DFT results

## GaInCu2Te2Se2(110) surface (#5), Te termination above Ga and, on the other side, Cu termination above Se
r²SCAN+rVV10 results
mean surface energy: 0.53 J/m²
mean tensile surface stress averaged over directions: 0.1 N/m

## SmCu4Ag intermetallic (#216), (111) surface plane, 3 Cu termination above Ag and, on the other side, Sm termination above Cu
DFT-r2SCAN results
mean surface energy: 1.43 J/m²
mean tensile surface stress averaged over directions: 1.6 N/m

## Sc3Ni2Zn3 intermetallic (#189), (11-20) surface plane, Sc termination above 2 Ni and, on the other side, 2 Sc termination above Zn
DFT-r2SCAN results
mean surface energy: 1.60 J/m²
mean tensile surface stress averaged over directions: 1.4 N/m

## YAl3N4 (Cm), (001) surface, ending in N over Al
DFT-r2SCAN results
mean surface energy: 1.75 J/m²
mean tensile surface stress averaged over directions: 1.7 N/m